{"formula": "Ti(0001)/TiB2(10-11) interface", "xc": "r2SCAN+rVV10", "W_sep [J m⁻²]": 4.91, "shortest interfacial contact distance [Å]": 2.29, "contact potential difference Φ(film) − Φ(substrate) [eV]": 0.0326}
{"formula": "SiTe2(0001)/In2Ge2O7(110) interface, lattice match 3", "xc": "r2SCAN+rVV10", "remark": "this method failed a lab check: work of separation", "W_sep [J m⁻²]": 0.355}